DFT results

rhombohedral Zn<sub>6</sub>NiIrBa<sub>2</sub> (11-20) [R-3m, #166], 13.2 Å thick layer by MACE-MPA-0 (machine-learned potential) -> γ<sub>surf</sub> 0.8 J/m^2
tetragonal ZnSr<sub>4</sub> (101) [I4/m, #87], 14.9 Å thick layer by vdW-DF-cx (remark: doubtful: it includes the strain energy of another functional's geometry) -> γ<sub>surf</sub> 0.8 J/m^2